Computed values

We ran r²SCAN+rVV10 on Cs2US2Cl4 [C2/m] and found that its unsigned quadrupole coupling constant (QCC) of Cl is 10.2 MHz and its highest pure quadrupole resonance frequency of chlorine is 5.74 MHz. We ran r²SCAN on DySCl [P2_1/c] and found that its unsigned quadrupole coupling constant (QCC) of Cl is 11.5 MHz and its highest pure quadrupole resonance frequency of chlorine is 6.27 MHz. We ran r²SCAN+rVV10 on Ba2BiFeS5 [Pnma] and found that its unsigned quadrupole coupling constant (QCC) of Bi is 433 MHz, its highest pure quadrupole resonance frequency of bismuth is 72.0 MHz, its Vzz(Fe) is -3.35 ×10²¹ V/m² and its EFG asymmetry parameter η at the Fe site is 0.82. When SrPtAs [P-6m2] is calculated with r²SCAN, the unsigned quadrupole coupling constant (QCC) of As is 61.6 MHz and the highest pure quadrupole resonance frequency of arsenic is 30.8 MHz. When YAcCu2Ge2 [P-3m1] is calculated with r²SCAN, the unsigned quadrupole coupling constant (QCC) of Cu is 39.8 MHz, the highest pure quadrupole resonance frequency of copper is 19.9 MHz, the Vzz(Ge) is -0.44 ×10²¹ V/m², the EFG asymmetry parameter η at the Ge site is 0.00, the unsigned quadrupole coupling constant (QCC) of Ge is 2.08 MHz and the highest pure quadrupole resonance frequency of germanium is 0.346 MHz. When Li2BaNb2O7 [C2/m] is calculated with r²SCAN, the unsigned quadrupole coupling constant (QCC) of Ba is 8.59 MHz, the highest pure quadrupole resonance frequency of barium is 4.43 MHz, the Vzz(Nb) is -4.88 ×10²¹ V/m², the EFG asymmetry parameter η at the Nb site is 0.21, the unsigned quadrupole coupling constant (QCC) of Nb is 37.8 MHz and the highest pure quadrupole resonance frequency of niobium is 6.27 MHz. When AuInGa2 [P2_1/m] is calculated with r²SCAN, the unsigned quadrupole coupling constant (QCC) of Ga is 24.9 MHz and the highest pure quadrupole resonance frequency of gallium is 12.8 MHz. We ran r²SCAN+rVV10 on C20H13ClS [P-1] and found that its unsigned quadrupole coupling constant (QCC) of Cl is 68.7 MHz and its highest pure quadrupole resonance frequency of chlorine is 34.4 MHz. When SrZn2As2 [P-3m1] is calculated with r²SCAN, the unsigned quadrupole coupling constant (QCC) of Zn is 2.51 MHz, the highest pure quadrupole resonance frequency of zinc is 0.752 MHz, the Vzz(As) is -2.71 ×10²¹ V/m², the EFG asymmetry parameter η at the As site is 0.00, the unsigned quadrupole coupling constant (QCC) of As is 20.4 MHz and the highest pure quadrupole resonance frequency of arsenic is 10.2 MHz. We ran r²SCAN on Ti2Ni2Ag [P4/mbm] and found that its unsigned quadrupole coupling constant (QCC) of Ni is 16.3 MHz, its highest pure quadrupole resonance frequency of nickel is 8.19 MHz, its Vzz(Ag) is 13.2 ×10²¹ V/m² and its EFG asymmetry parameter η at the Ag site is 0.00. We ran r²SCAN on LaHfTaO6 [P-31c] and found that its unsigned quadrupole coupling constant (QCC) of Hf is 883 MHz, its highest pure quadrupole resonance frequency of hafnium is 189 MHz, its Vzz(Ta) is 6.61 ×10²¹ V/m², its EFG asymmetry parameter η at the Ta site is 0.00, its unsigned quadrupole coupling constant (QCC) of Ta is 506 MHz and its highest pure quadrupole resonance frequency of tantalum is 109 MHz. We ran r²SCAN on CoPtAl2 [P4/mmm] and found that its unsigned quadrupole coupling constant (QCC) of Al is 0.234 MHz and its highest pure quadrupole resonance frequency of aluminum is 0.070 MHz. When Ra2PuSnO6 [Fm-3m] is calculated with r²SCAN+U, the unsigned quadrupole coupling constant (QCC) of O is 3.34 MHz and the highest pure quadrupole resonance frequency of oxygen is 0.999 MHz. When Li2Ti2(PO4)3 [Pbcn] is calculated with r²SCAN+U, the unsigned quadrupole coupling constant (QCC) of Ti is 32.4 MHz and the highest pure quadrupole resonance frequency of titanium is 6.90 MHz. We ran r²SCAN on Fe5Zn2B2 [Cmce] and found that its unsigned quadrupole coupling constant (QCC) of B is 0.071 MHz and its highest pure quadrupole resonance frequency of boron is 0.036 MHz. We ran r²SCAN on Na3Mg2SbSe6 [C2/m] and found that its unsigned quadrupole coupling constant (QCC) of Sb is 10.1 MHz and its highest pure quadrupole resonance frequency of antimony is 2.94 MHz. We ran r²SCAN+rVV10 on RbGaTe2 [I4/mcm] and found that its unsigned quadrupole coupling constant (QCC) of Ga is 6.47 MHz, its highest pure quadrupole resonance frequency of gallium is 3.24 MHz, its Vzz(Te) is -38.7 ×10²¹ V/m² and its EFG asymmetry parameter η at the Te site is 0.61. We ran r²SCAN on Mg2MnPd4Sb [R-3m] and found that its unsigned quadrupole coupling constant (QCC) of Mn is 1.87 MHz, its highest pure quadrupole resonance frequency of manganese is 0.560 MHz, its Vzz(Sb) is 1.56 ×10²¹ V/m², its EFG asymmetry parameter η at the Sb site is 0.00, its unsigned quadrupole coupling constant (QCC) of Sb is 20.5 MHz and its highest pure quadrupole resonance frequency of antimony is 6.14 MHz. When LaPt2Zn4 [P4_2/mnm] is calculated with r²SCAN, the unsigned quadrupole coupling constant (QCC) of Zn is 19.0 MHz and the highest pure quadrupole resonance frequency of zinc is 5.62 MHz. When Ba2Zn4InGe3 [P-4m2] is calculated with r²SCAN, the unsigned quadrupole coupling constant (QCC) of In is 331 MHz and the highest pure quadrupole resonance frequency of indium is 55.1 MHz. We ran r²SCAN on LaMg2Ge2 [I4/mmm] and found that its unsigned quadrupole coupling constant (QCC) of Mg is 0.833 MHz, its highest pure quadrupole resonance frequency of magnesium is 0.250 MHz, its Vzz(Ge) is 11.5 ×10²¹ V/m², its EFG asymmetry parameter η at the Ge site is 0.00, its unsigned quadrupole coupling constant (QCC) of Ge is 54.3 MHz and its highest pure quadrupole resonance frequency of germanium is 9.05 MHz. When CrNb2Se4 [C2/m] is calculated with r²SCAN, the unsigned quadrupole coupling constant (QCC) of Nb is 20.5 MHz and the highest pure quadrupole resonance frequency of niobium is 3.42 MHz. When Ba12SrCa6 [R-3] is calculated with r²SCAN, the unsigned quadrupole coupling constant (QCC) of Ca is 0.624 MHz and the highest pure quadrupole resonance frequency of calcium is 0.133 MHz. We ran r²SCAN+rVV10 on Ba6BiSb2I3 [C2/m] and found that its unsigned quadrupole coupling constant (QCC) of Sb is 67.2 MHz and its highest pure quadrupole resonance frequency of antimony is 20.2 MHz. When Ba2MnThSe5 [Cmc2_1] is calculated with r²SCAN+rVV10, the unsigned quadrupole coupling constant (QCC) of Th is 1308 MHz and the highest pure quadrupole resonance frequency of thorium is 361 MHz. We ran r²SCAN+rVV10 on Nb2NiSe6 [C2/m] and found that its unsigned quadrupole coupling constant (QCC) of Nb is 27.7 MHz and its highest pure quadrupole resonance frequency of niobium is 4.41 MHz. We ran r²SCAN on Ti2NbNi2Zn2 [R-3m] and found that its unsigned quadrupole coupling constant (QCC) of Nb is 49.5 MHz, its highest pure quadrupole resonance frequency of niobium is 8.25 MHz, its Vzz(Ni) is -2.06 ×10²¹ V/m², its EFG asymmetry parameter η at the Ni site is 0.00, its unsigned quadrupole coupling constant (QCC) of Ni is 8.06 MHz and its highest pure quadrupole resonance frequency of nickel is 4.03 MHz. We ran r²SCAN on ScZrTi2Sb2 [I4mm] and found that its unsigned quadrupole coupling constant (QCC) of Zr is 27.7 MHz, its highest pure quadrupole resonance frequency of zirconium is 8.30 MHz, its Vzz(Ti) is -2.42 ×10²¹ V/m², its EFG asymmetry parameter η at the Ti site is 0.30, its unsigned quadrupole coupling constant (QCC) of Ti is 14.5 MHz and its highest pure quadrupole resonance frequency of titanium is 3.07 MHz. When SrVHO2 [P4/mmm] is calculated with r²SCAN, the unsigned quadrupole coupling constant (QCC) of V is 4.34 MHz, the highest pure quadrupole resonance frequency of vanadium is 0.931 MHz, the Vzz(O) is 2.70 ×10²¹ V/m², the EFG asymmetry parameter η at the O site is 0.15, the unsigned quadrupole coupling constant (QCC) of O is 1.67 MHz and the highest pure quadrupole resonance frequency of oxygen is 0.500 MHz. When Na2Tl3InBr6 [C2/m] is calculated with r²SCAN+rVV10, the unsigned quadrupole coupling constant (QCC) of In is 59.5 MHz and the highest pure quadrupole resonance frequency of indium is 9.80 MHz. We ran r²SCAN on SrBiRhO6 [P-31c] and found that its unsigned quadrupole coupling constant (QCC) of Bi is 179 MHz, its highest pure quadrupole resonance frequency of bismuth is 29.8 MHz, its Vzz(Rh) is -4.48 ×10²¹ V/m², its EFG asymmetry parameter η at the Rh site is 0.08, its Vzz(O) is -8.25 ×10²¹ V/m² and its EFG asymmetry parameter η at the O site is 0.84. When Sc4Ir3Ga [P4/mmm] is calculated with r²SCAN, the unsigned quadrupole coupling constant (QCC) of Ga is 0.454 MHz and the highest pure quadrupole resonance frequency of gallium is 0.227 MHz.